Calculated properties

At the r²SCAN level, InAs (F-43m) with C replacing 3.7% of the In atoms (6.6×10²⁰ cm⁻³) (periodic supercell, dopant charge state q = 0, undoped r2SCAN+rVV10 cell parameters, site point group -43m) (remark: not checked against measurements) shows a mean nearest-neighbor distance of C of 2.163 Å, a displacement of C from the lattice site of 0.00 Å and a mean nearest-neighbor distance of the replaced atom in the undoped host of 2.634 Å.